orthorhombic C$_{3}$H$_{9}$Cl$_{3}$GaSb [Pnma, orthorhombic] by r²SCAN+rVV10 -> electrons per atom (filled shells, Ga 4s) 0.9, band centre from the valence band top (filled shells, Ga 4s) -6.88 eV, electrons per atom (filled shells, Ga 4p) 1.6, electrons per atom (filled shells, Sb 5s) 1.3, band centre from the valence band top (filled shells, Sb 5s) -8.24 eV, electrons per atom (filled shells, Sb 5p) 2.6
La6Co3Ga [P21/m] by r²SCAN -> electrons per atom (filled shells, Ga 4s) 1.3, band centre from the Fermi level (filled shells, Ga 4s) -5.72 eV, electrons per atom (filled shells, Ga 4p) 2.1, band centre from the Fermi level (filled shells, Ga 4p) -1.06 eV
orthorhombic ScZn$_{4}$Ga$_{2}$ [Cmmm, orthorhombic] by r²SCAN -> electrons per atom (filled shells, Ga 4p) 3.1, band centre from the Fermi level (filled shells, Ga 4p) -3.58 eV
tetragonal Zr$_{4}$ZnSn [P4/mcc, tetragonal] by r²SCAN -> electrons per atom (filled shells, Zr 4d) 3.2, band centre from the Fermi level (filled shells, Zr 4d) -1.15 eV, electrons per atom (filled shells, Zn 3d) 9.9, band centre from the Fermi level (filled shells, Zn 3d) -7.04 eV, electrons per atom (filled shells, Sn 5s) 1.3, band centre from the Fermi level (filled shells, Sn 5s) -7.89 eV
Ca2Pt3Sn5 [Pnma] by r²SCAN -> electrons per atom (filled shells, Pt 5d) 9.1, band centre from the Fermi level (filled shells, Pt 5d) -3.65 eV, electrons per atom (filled shells, Sn 5s) 1.5, band centre from the Fermi level (filled shells, Sn 5s) -7.53 eV, electrons per atom (filled shells, Sn 5p) 2.8, band centre from the Fermi level (filled shells, Sn 5p) -3.33 eV
MgPd2Ag2 [C2/m] by r²SCAN -> electrons per atom (filled shells, Pd 4d) 9.6, band centre from the Fermi level (filled shells, Pd 4d) -2.44 eV, electrons per atom (filled shells, Ag 4d) 9.9, band centre from the Fermi level (filled shells, Ag 4d) -4.87 eV
Cs2PaF7 [C2/c] by r²SCAN -> electrons per atom (filled shells, F 2p) 5.5, band centre from the valence band top (filled shells, F 2p) -1.31 eV
tetragonal Mg$_{5}$PtAu$_{4}$ [P4/mmm, tetragonal] by r²SCAN -> electrons per atom (filled shells, Pt 5d) 9.4, band centre from the Fermi level (filled shells, Pt 5d) -3.24 eV, electrons per atom (filled shells, Au 5d) 9.8, band centre from the Fermi level (filled shells, Au 5d) -5.09 eV